Computed values

Bi-site W (W_Bi) (next to 3 S) in sulphotsumoite (Bi3Te2S) (4.17% W) was studied in rVV10 (remark: doubtful: the moment doesn't fit the electron count, so bands are partly filled on this k-mesh), where its total spin moment ms of the cell equals 1.222 Bohr magnetons and its largest local spin magnetic moment μ_spin equals 0.507 Bohr magnetons.
Ni substituting for Ru (8-fold site) in Ru2RhCoAl4 [R3m] (1 in 8) was studied in SevenNet-l3i5 (machine-learned potential), where its substitutional energy equals -0.07 eV.